Computed values

With optB88-vdW, we obtain for a two-dimensional (2D) nanosheet of Mo$_{2}$S$_{3}$Se (space group P2$_{1}$/m) (1-layer slab) (remark: doubtful) an E$_{vac}$ − E$_{VBM}$ of 5.89 eV. With WC, we obtain for Li$_{3}$GdAg$_{4}$ (space group Im$\bar{3}$m) a spin polarization around the Fermi energy of -36.16 % and a maximum spin magnetic moment on a single atom of 6.987 Bohr magnetons.